{"formula": "ordered CuAlTe0.5S1.5", "sg": "C2, No. 5", "case": "(11-1) surface, outermost layer Al, subsurface 2 S, from the bulk band edges", "xc": "r2SCAN", "ionization energy [eV]": 5.21}
{"formula": "Ti3Ni4Sb4 (titanium nickel antimonide)", "sg": "I-42m, No. 121", "case": "(110) surface, outermost layer TiNi2Sb2, subsurface Ni, from the bulk band edges", "xc": "HSE06", "ionization energy [eV]": 4.88}
{"formula": "strontium orthosilicate (Sr2SiO4)", "sg": "Fddd, No. 70", "case": "(111) surface, outermost layer Sr, subsurface O, from the bulk band edges", "xc": "HSE06", "ionization energy [eV]": 4.12}
{"formula": "BaSi(PO4)2", "sg": "C2/m, No. 12", "case": "(001) surface, outermost layer half a plane of Ba, subsurface O, from the bulk band edges", "xc": "HSE06", "ionization energy [eV]": 4.72}
{"formula": "CaScO(BO3)", "sg": "Pnma, No. 62", "case": "(110) surface, outermost layer half a plane of O, subsurface O, from the bulk band edges", "xc": "HSE06", "ionization energy [eV]": 6.30}
{"formula": "cubic silicon nitride", "case": "(111) surface, outermost layer half a plane of Si, subsurface Si and 4 N, from the bulk band edges", "xc": "r2SCAN", "ionization energy [eV]": 6.08}
{"formula": "IrF4", "sg": "Fdd2", "case": "(010) surface, ending in half a plane of F over half a plane of F and Ir, from the bulk band edges", "xc": "r2SCAN", "ionization energy [eV]": 8.21}
{"formula": "CaMgB14", "sg": "Imma", "case": "(010) surface, ending in CaMg over B, from the bulk band edges", "xc": "HSE06", "ionization energy [eV]": 3.98}